We ran transition-state theory on HSE06-D3(BJ)//r²SCAN+rVV10 on the reaction O-H* + Ru(EtCp)2 → O-Ru(EtCp)* + EtCpH (Ru(EtCp)2 = bis(ethylcyclopentadienyl)ruthenium) at a full inhibitor layer of butyltrihydroxysilane (bound by Si(nBu)(OH)3 + H* → SiC4H11O2* + H2O; 2.8 per nm²), less one molecule per cell, on amorphous SiO2 with 4.1 OH per nm² (1.45 nm² cell, gas at 10 Pa) (remark: not checked against measurements; an unconfirmed saddle; one patch of a glass that a learned potential made; the separated products may be too high; the slab has a lower form; with estimated vibrations) and found that its common logarithm of the net per-site reaction rate in s⁻¹ at 150 °C, competition from other reactions ignored is -19.4, its common logarithm of the net per-site reaction rate in s⁻¹ at 250 °C, competition from other reactions ignored is -16.3 and its common logarithm of the net per-site reaction rate in s⁻¹ at 350 °C, competition from other reactions ignored is -14.2. When the reaction HfCl4 → HfCl3* + Cl* at a full inhibitor layer of acetylacetone (enol) (bound by Hacac → C5H7O2* + ½ H2; 2.7 per nm²) on bare W(110) (1.48 nm² cell, gas at 10 Pa) is calculated with transition-state theory on r²SCAN+rVV10 (remark: not checked against measurements; from a constrained structure, not a true saddle; the product can fall back, so it assumes a further step that takes 1 s; the top may be a constrained point on the way into the layer; with estimated vibrations), the common logarithm of the net per-site reaction rate in s⁻¹ at 150 °C, competition from other reactions ignored is -12.2, the common logarithm of the net per-site reaction rate in s⁻¹ at 250 °C, competition from other reactions ignored is -12.5 and the common logarithm of the net per-site reaction rate in s⁻¹ at 350 °C, competition from other reactions ignored is -12.7.